Computed values

Formula & Space group & System & Theory & Remark & Result & experimental value \\
\hline
intermetallic BaAuAl6 & P4/mmm, no. 123 & - & DFT-LDA & - & D(E) averaged from about 0.4 eV below to about 0.4 eV above EF 0.266 states/eV per atom & - \\
intermetallic Ir3PtAl4 & P4/mmm, no. 123 & neutral H interstitial defect, 32-atom cell, from the pure elements & HSE06 hybrid DFT & doubtful: it includes the strain energy of another functional's geometry & formation enthalpy 1.33 eV & - \\
Sc5CuSe8 (scandium copper selenide) & F-43m, no. 216 & - & HSE06 hybrid DFT & - & electron effective mass m* 0.59 m_e & - \\
intermetallic CaTa2Ru3 & P4/mmm, no. 123 & - & DFT (PBEsol) & - & D(E) averaged from about 0.4 eV below to about 0.4 eV above EF 0.547 states/eV per atom; Hill-averaged shear modulus GH 82.35 GPa; aggregate Young's modulus Y (VRH) 209.4 GPa; elastic stiffness coefficient c11 323.2 GPa; elastic stiffness coefficient c12 100.3 GPa; elastic stiffness coefficient c13 85.27 GPa & - \\
LiSrBO3 & P2_1/c, no. 14 & Ca-on-Sr substitution, 1 in 4 & HSE06 hybrid DFT & - & calculated largest Eg near the Fermi energy 6.288 eV; calculated HOMO-LUMO energy gap ΔEHL 6.288 eV & LiSrBO3 (P21/c): optical gap = 5.81 eV (powder, Gd-doped phosphor study, sol-gel, diffuse reflectance) \\
intermetallic LiTaCoAl & F-43m, no. 216 & - & PET-OMat-S+D3(BJ) (machine-learned potential) & - & Hill-averaged shear modulus GH 105.1 GPa; aggregate Young's modulus Y (VRH) 259.6 GPa; Poisson's ratio νH in the Hill approximation 0.235; aggregate compressional wave velocity VP 5.812 km/s; isotropic aggregate VS 3.422 km/s; Debye temperature (elastic) 484.4 K & - \\
SrPt2O6 (strontium platinum oxide) & P-31m, no. 162 & neutral native Pt interstitial, 27-atom cell & SG4 & - & D(E) averaged from about 0.4 eV below to about 0.4 eV above EF 0.461 states/eV per atom & - \\
intermetallic Sc4RhCo2Zn & R-3m, no. 166 & Ir-on-Rh substitution, 1 in 4 & DFT (PBEsol) & - & substitution energy E_sub -0.16 eV & - \\
intermetallic La2IrAg & R-3m, no. 166 & - & DFT (PBEsol) & - & mean magnitude of the group velocity on the Fermi surface 4.146 10⁵ m/s & - \\
intermetallic PdIn6 & P4/mmm, no. 123 & neutral Pd-on-In antisite (site 3 of 3), 28-atom cell, Pd-rich & SevenNet-0 (machine-learned potential) & - & formation enthalpy -0.94 eV & - \\
TaNbIrAl3 & P63mc & - & PET-OMat-S (machine-learned potential) & - & isotropic aggregate VS 3.131 km/s; Debye temperature (elastic) 414.5 K & - \\
intermetallic Y2Au2Zn3 & C2/m, no. 12 & - & r2SCAN meta-GGA & - & average volume per atom 19.5 Å³/atom & - \\